Simulation summary

* bare Cu(111) surface, Cl atom (in a molecule with no bond to the surface; bonded to Si; one of 3 alike) of intact adsorbed Si(nPr)Cl3, coverage 1.14 per nm²: RPBE ΔSCF on r²SCAN+rVV10 geometries (remark: its lab check passed, but had no case like this; at best metastable, as a reacted form is lower) Cl 2p3/2 BE (vs. E_F, one-point calibration to experiment) 200.22 eV
* monoclinic ZrO2 [P21/c], Al on Zr's site next to Y on Zr's site, charge -1, spin 1/2, about C1 symmetry, nucleus: O with 1 Al at 1.89 Å, 1 Zr at 2.17 Å and 1 Y at 2.57 Å, with the most spin: HSE06 (remark: this charge is never the stable one) isotropic ¹⁷O hyperfine constant A_iso -57.0 MHz, anisotropic part b of the ¹⁷O hyperfine interaction (A∥ = a_iso + 2b) -89.2 MHz, ¹⁷O quadrupolar coupling constant C_Q -9.61 MHz, asymmetry parameter of the electric-field-gradient (EFG) tensor 0.62, N↑ − N↓ in the atom's Voronoi cell 0.570 electrons, site-projected net spin of s character (PAW sphere) 0.011 electrons
* partially F-terminated AlN(0001) (three F to every four top Al atoms), surface Al atom (bonded to 3 N, and to N of the adsorbate; 1.7 Å below the adsorbate-free surface's top heavy atom) beside intact adsorbed pyridine, coverage 1.00 per nm²: r²SCAN ΔSCF on r²SCAN+rVV10 geometries (remark: its lab check passed, but had no case like this; the slab has an unscreened polarization field; a bond of the surface opens) final-state component of the Al 2p3/2 CLS (referenced to the substrate line) 0.12 eV
* S substituting for Cu at the Σ5 (310)[001] symmetric tilt grain boundary in θ-CuAl2, 1.1 solute atoms per nm²: PBEsol (remark: not checked against measurements; may include another fault beside the boundary) segregation energy from the same sort of site in bulk CuAl2 (negative if bound) at the most stable site -0.95 eV
* amorphous oxide with a metal composition of In:Ga:Zn = 2:3:1, In atom (bonded to 6 O; 2.67 Å from the defect) at an O vacancy holding two H (charge +2; as one H on metal and a hydroxyl; the missing O was bonded to 1 In, 2 Ga and 1 Zn; nearest metals Ga at 1.8 Å, Ga at 2.3 Å, In at 2.4 Å, Zn at 2.8 Å and Ga at 3.4 Å): r²SCAN (remark: not checked against measurements; a learned potential made the glass; without the cell's charged background, about 0.2 eV higher per unit of positive charge; with the core hole its sign may differ) In 1s binding energy shift in the initial-state approximation, relative to the In mean in the pristine film 0.24 eV, defect-induced initial-state shift in the In 1s binding energy of the same atom 0.40 eV
* baddeleyite-type hafnium oxide, Ta incorporated on the Hf sublattice neighboring Mg incorporated on the Hf sublattice, charge 0, spin 1/2, about C1 symmetry, nucleus: O with 2 Hf at 1.99 to 2.06 Å and 1 Mg at 2.01 Å, 2.77 Å from the atom with the most spin: PBEsol on HSE06 geometries (remark: this charge is never the stable one) isotropic ¹⁷O hyperfine constant A_iso -5.46 MHz, anisotropic part b of the ¹⁷O hyperfine interaction (A∥ = a_iso + 2b) -10.0 MHz, ¹⁷O quadrupolar coupling constant C_Q 1.10 MHz, N↑ − N↓ in the atom's Voronoi cell 0.065 electrons
* perovskite BaTiO3 with 1 Ta for Ti and 1 N for O in 8 formula units, lowest arrangement found, stress-free, space group Cm: r²SCAN+rVV10 (remark: not checked against measurements) max. O displacement from ideal site 0.06 Å, max. N displacement from ideal site 0.03 Å
* amorphous SiO2 surface carrying 4.1 × 10¹⁴ OH/cm², band of the Si-O stretch of OH bonded to Si (mixed with the motion of the slab's own bonds; the lower in wavenumber of 2 such; 4 modes per cell) at the reacting site before the step O-H* + SiMe2(NMe2)2 → O-SiMe(NMe2)2* + CH4, 1.5 nm² cell: PBEsol (remark: one small patch, and a learned potential made the glass) mean length of the bonds involved in the stretch 1.632 Å
* short-circuited Rh(111)/Hf0.5Zr0.5O2(111)/Rh(111) capacitor with the film in the ferroelectric Pca2_1 phase, 6 cation planes thick, ordered alloy, fcc Rh strained to fit the film, abrupt single-domain model, polarization counted from cubic fluorite, with 1 O added for each outermost cation at its top interface, at the top electrode: RPBE on r²SCAN+rVV10 geometries (remark: the same calculation in r2SCAN+rVV10 missed its lab check; includes any change in the interface's bonding) ΔΦ_B for electrons (P away from electrode − P toward electrode) -0.16 eV
* a-Ga-Zn-O (cation ratio Ga:Zn = 2:1), O atom (of a hydroxyl; neighbours Ga at 2.00 Å (which has 3 O), Zn at 2.07 Å (5 O), Zn at 2.23 Å (4 O); H at 0.986 Å; 0.99 Å from the defect) at interstitial H (charge -1; as a hydroxyl; nearest metals Zn at 2.4 Å, Ga at 2.4 Å, Ga at 2.4 Å, Zn at 2.5 Å and Ga at 2.6 Å): r²SCAN (remark: not checked against measurements; a learned potential made the glass; metals trap two of the electrons; includes a lasting rearrangement of the glass; without the cell's charged background, about 0.2 eV higher per unit of positive charge; with the core hole its sign may differ) O 1s binding energy shift in the initial-state approximation, relative to the O mean in the pristine film 0.37 eV, defect-induced initial-state shift in the O 1s binding energy of the same atom 1.75 eV
* planar-constrained layered hexagonal phase of AlN with yttrium occupying entire c-axis columns at a cation fraction of 16.7%, stress-free, Al40Y8N48 cell: r²SCAN+rVV10 mean net Bader charge of Al 2.51 e, mean net Bader charge of Y 1.97 e, mean net Bader charge of N -2.42 e
* Ru(Me-amd)2(CO)2 adsorbed on Ru(0001) precovered with 10.1 H per nm², 1.59 nm² cell, Me-amd: N,N'-dimethylacetamidinate: r²SCAN+rVV10//rev-vdW-DF2 (remark: the same calculation in rev-vdW-DF2 missed its lab check on clean surfaces; the search may have missed a lower arrangement of the layer) ΔE_ads (negative for stable adsorption) -4.39 eV, change in adsorption energy relative to the clean surface (positive = weaker binding) 1.14 eV
* amorphous oxide with a metal composition of In:Ga:Zn = 2:1:3, In atom (bonded to 6 O; 3.99 Å from the defect) at interstitial H (charge -1; as H on metal; nearest metals Zn at 1.6 Å, Zn at 1.7 Å, Ga at 2.5 Å, Zn at 2.5 Å and Ga at 3.0 Å): LAK on r²SCAN geometries (remark: such values missed their lab check, which had only other elements; a learned potential made the glass; usually not the lowest form at this charge) quadrupole coupling constant C_Q of ¹¹⁵In -195 MHz
* the aqueous cleavage of the Ge-Ge bond of Ge(OH)2F-GeH3 (a cluster model of germanium) by water, 3 further explicit waters, in pure water, an alternative to the lowest path found, direct path with no adduct: ωB97M-V/C-PCM//B3LYP-D4 (remark: this method missed its lab check; a structure keeps a stray imaginary mode; ωB97M-V's barriers for Ge and SiGe are far above those from measured etch rates) ΔG‡(25 °C, largest rise from reactants or any earlier minimum) 169.9 kJ mol⁻¹
* [Ga(C6H12NO4)(H2O)2]²⁺ in aqueous solution, octahedral, singlet, ligand bound by 2 alcohol OH, 1 amine N and 1 carboxyl O, protonated at coordinated alcohol O ×2; ligand, in any protonation state: bicinate: ωB97M-V/SMD//B3LYP-D4 with no outer waters HOMO energy -10.520 eV, LUMO energy (may be a diffuse state) 0.364 eV, ΔE_solv (continuum model) -945.6 kJ mol⁻¹, electric dipole moment μ (centre-of-mass origin) 16.55 D
* MgF2 in its bulk form [P42/mnm], etch reaction MgF2(s) + 2 CH3CN(g) → MgF2(CH3CN)2(g): HSE06-D3(BJ)//r²SCAN+rVV10 (remark: only r2SCAN+rVV10 has a lab check's verdict) ΔE_rxn per atom removed (overall reaction) 2.47 eV
* amorphous InGaZnO4 of low density (4.75 g/cm³), O atom (neighbours Ga at 1.81 Å (which has 4 O), Zn at 1.90 Å (4 O), Zn at 1.92 Å (4 O)), defect-free, quenched sample 5, 1 eV broadening, energy scale calibrated to ZnO's measured peak: LAK with a full core hole on r²SCAN geometries (remark: such values missed their lab check; a learned potential made the glass) O K-edge absorption threshold (taken at a cross-section of 0.25 Mb) 532.47 eV, normalized first moment of the O K-edge XAS spectrum over 528–548 eV 538.47 eV, E_peak (O K-edge XAS, peak 1 of 2) 534.8 eV, hν at the 2nd of 2 O K-edge absorption maxima 547.0 eV
* reaction in water in which H2O2, acting with the F⁻ anion, oxidizes the Ge–Si bond of GeH(OH)2-SiH3 (a molecular model of SiGe), 3 further explicit waters, etchant at 1 mol/L, its parts already together, multistep oxidation: ωB97M-V/SMD//B3LYP-D4 (remark: this method missed its lab check) electronic energy of the fifth transition state relative to the separated reactants (Ge-O forms, O-O breaks and 2 H transfers) 16.2 kJ/mol, electronic energy of the product complex relative to the isolated reactants -509.4 kJ mol⁻¹
* Si(100)-(2×1), with one NH2 and one H on each dimer, and every NH2 on the same side of the row, Ga atom (bonded to 3 C, and to N of the surface) of intact adsorbed GaEt3, coverage 0.85 per nm²: r²SCAN+rVV10 smallest bonded Ga–C distance 1.99 Å, length of the longest gallium–carbon bond 2.00 Å, Ga–N(surf) bond length 2.17 Å, height above the topmost non-hydrogen atom of the adsorbate-free surface 1.8 Å
* γ-indium monoselenide, Co in an interstitial position: DD-RSH-CAM d_min(Co–Se), q = +2 2.43 Å, d_min(Co–Se), q = +1 2.64 Å
* encounter complex for gas-phase conversion of GaF3 and SiCl(CH3)3 into GaClF2 and SiF(CH3)3 by ligand exchange, singlet: PW6B95-D3(BJ)//ωB97X-D3(BJ) (remark: not checked against measurements) enthalpy relative to the separated reactants at 298 K -80.7 kJ mol⁻¹
* atomic H adsorbed on Co/Si-terminated CoSi(100) precovered with 1.9 (EtCp) per nm², 1.56 nm² cell: rev-vdW-DF2 (remark: this method missed its lab check on clean surfaces; the clean surface's cell may differ in width) change in adsorption energy relative to the clean surface (positive = weaker binding) -0.02 eV
* pristine Ir(111), band of the skeletal bend at CH bonded to two C and Ir (mixed with the rock of CH3 bonded to Pt; skeletal bend at Pt bonded to four C and three Ir; the higher in wavenumber of 2 such; one mode per cell) at the reacting site after the step Pt(MeCp)Me3 → Pt(MeCp)Me2* + Me*, 1.0 nm² cell: r²SCAN+rVV10 (remark: such values missed their lab check in r2SCAN+rVV10; other bonds also changed, which the equation doesn't show; the product may have lower forms) wave number (harmonic) 801 cm-1
* interstitial H near the interfaces of the HfO2/SiO2 stack on Si(001), 4.8 Å into the amorphous HfO2 from interface 2, the first interface of SiO2 with HfO2, bonded to 1 O at charge +1, bonded to 3 Hf at charge -1: HSE06 (remark: one site in one model; this method missed its lab check; includes rebonding) mass-weighted atomic displacement on charge capture or emission, ΔQ (+1/-1) 9.1 amu^½ Å
* gaseous CoCl2(OH2), name: aquadichlorocobalt: binary-encounter-Bethe (BEB) theory on G0W0 levels//ωB97X-D3(BJ) (remark: not checked against measurements) electron-impact TICS at 100 eV 12.3 Å², electron-impact TICS at 200 eV 10.3 Å², electron-impact TICS at 500 eV 6.43 Å², electron-impact TICS at 1000 eV 4.01 Å²
* 3R-MoS2 [R3m], Bi on Mo's site, with the pure elements as reservoirs: HSE06 (remark: a hybrid suits this metal reservoir poorly; not checked against measurements) midgap formation energy 6.43 eV, energetically most favorable charge state, Fermi level halfway between VBM and CBM -1 e, defect formation energy at the valence band maximum (q = 0) 6.91 eV, defect formation energy at the valence band maximum (q = -1) 7.08 eV, defect formation energy at the valence band maximum (q = -2) 8.16 eV
* zinc blende boron arsenide, Ge_i migration, path: the lowest for long-range travel, charge 0: HSE06 (remark: not checked against measurements) migration energy barrier 2.01 eV, volume of migration, defined as +∂E_m/∂p -3.0 Å3, rate of change of the diffusion barrier with equibiaxial tensile strain in the (001) plane, lowest value over orientations -49 meV/%, strain derivative of the migration barrier for biaxial strain in the (001) plane (tensile positive), maximum over orientations 167 meV/%, minimum strain derivative of the migration barrier over orientations, uniaxial stress along [110] (tensile strain positive) -85 meV/%, (∂E_m/∂ε)_max over orientations, uniaxial stress along [110], tension positive 131 meV/%
* the reaction 5 Mo((CH3)3CN)2(N(CH3)2)2(g) + 3 SiH4(g) → Mo5Si3(s) + 10 CH3C(CH2)CH3(g) + 20 HCN(g) + 31 H2(g): RPBE//rev-vdW-DF2 (remark: this method missed its lab check, putting depositions too far uphill) reaction energy from total electronic energies 32.76 eV, reaction free energy ΔG(T = 200 °C, p_i = 1 bar for each gas) -10.38 eV, reaction free energy ΔG(T = 300 °C, p_i = 1 bar for each gas) -17.81 eV, reaction free energy ΔG(T = 400 °C, p_i = 1 bar for each gas) -25.29 eV
* reaction Ru(dmbd)(CO)3* → Ru(CO)3* + dmbd* on Al-terminated RuAl(100) precovered with 4.3 C2H5 per nm², 1.61 nm² cell, dmbd: 2,3-dimethylbutadiene: harmonic transition-state theory on RPBE//rev-vdW-DF2 (remark: a lower path may have been missed; DFT didn't follow the whole path; may be too fast, as any rise to the separated fragments isn't counted; the reactant is unbound in this method, so this means little) log10 of the rate constant of the forward reaction in s⁻¹ at 200 °C -15.6, log10 of the rate constant of the forward reaction in s⁻¹ at 300 °C -10.6, log10 of the rate constant of the forward reaction in s⁻¹ at 400 °C -7.0
* otherwise clean Si(001)-2×1 with a top layer of Ge, reaction CH2* → CH* + H* (decomposition of an adsorbed fragment; the group's H moves to a surface Ge atom that is three or more bonds from its site) bridging neighbouring atoms of two dimers in one row (Ge and Ge), 2.36 nm² cell: r²SCAN+rVV10 (remark: a state with two lone dangling bonds may have a lower, spin-polarized form; the surface rearranged as it relaxed) new H-Ge bond length in the product 1.54 Å
* Mo diffusion along the Σ5 (310)[001] symmetric tilt grain boundary in fcc Rh: PBEsol (remark: the same calculation in r2SCAN missed its lab check) relative energy of substitutional Mo, referenced to the most stable Mo state there 0.00 eV, excess energy of interstitial or interstitialcy Mo over the most favorable Mo state there 1.25 eV
* rhombohedral barium titanate, Cd incorporated on the Ba sublattice, in the growth that favours it most, with chemical potentials relative to the elements of 0 eV for Cd and -4.28 eV for Ba: r²SCAN with HSE06 band edges (remark: not checked against measurements) defect formation energy at the valence band maximum (q = +2) -0.43 eV, defect formation energy at the valence band maximum (q = 0) 1.05 eV, midgap formation energy 1.05 eV